First-principles data

crystal, space group, case, method, lowest optical phonon frequency at Γ (imaginary shown as negative) [cm-1]
MoSSe, P6̄m2, -, LDA, 32.35
Al4Te2SeS, P3m1, +1.6% biaxial strain in the (0001) plane, PBE+D3(BJ), 23.93
In5GaP6, P3m1, -, PET-OMat-S (machine-learned potential), 35.33
C, -, "2D sheet, +1% uniaxial strain in its plane, at right angles to a shortest lattice vector", rSCAN, 897.8
1T-HfSe2, P-3m1, "-1.5% biaxial strain in the (0001) plane, other dimensions held", CHGNet 0.3.0+D3(BJ) (machine-learned potential), 101.5
HfWO₄ (hafnium tungsten oxide), Pc, -, PET-OMat-S (machine-learned potential), 104.0
InAlO₃ (indium aluminum oxide), C2/m, -, MACE-MPA-0 (machine-learned potential), -30.55
Hf₄ZrNbN₆ (hafnium zirconium niobium nitride), P3m1, -, PET-OMat-S (machine-learned potential), 69.47